formula & system & theory & remark & result \\
\hline
Mg diffusion along the symmetrical [11̄0] tilt boundary (Σ = 3, (112) boundary plane) in face-centred cubic Rh & - & PBEsol & the same calculation in r2SCAN missed its lab check & relative energy of substitutional Mg, referenced to the most stable Mg state there 0.00 eV; energy of the Mg–vacancy complex on Rh sites above the most stable Mg configuration there 1.24 eV; energy difference between the Mg interstitial or interstitialcy and the most stable state of Mg there 2.81 eV \\
Mg diffusion along the coincidence interface of Cu(111) with Ta-terminated WC-type TaN(0001) & matched at 4:3 surface cells, rotated by 30°, TaN strained by -0.6% and -0.6% & r2SCAN & this method missed its lab check; an idealized interface & relative energy of substitutional Mg, referenced to the most stable Mg state there 0.00 eV; energy of the Mg–vacancy complex on Cu sites above the most stable Mg configuration there 0.29 eV \\
Mg diffusion along the coincidence interface of Cu(001) with TiN(001) & matched at 13:9 surface cells, rotated by 33.7°, TiN strained by 1.5% and 1.5% & RPBE & the same calculation in r2SCAN missed its lab check; an idealized interface & relative energy of substitutional Mg, referenced to the most stable Mg state there 0.00 eV; energy of the Mg–vacancy complex on Cu sites above the most stable Mg configuration there 0.22 eV; energy difference between the Mg interstitial or interstitialcy and the most stable state of Mg there 0.18 eV \\
Mg diffusion along the symmetrical [11̄0] tilt boundary (Σ = 3, (111) boundary plane) in face-centred cubic Cu & - & r2SCAN & this method missed its lab check & relative energy of substitutional Mg, referenced to the most stable Mg state there 0.00 eV; energy of the Mg–vacancy complex on Cu sites above the most stable Mg configuration there 1.00 eV \\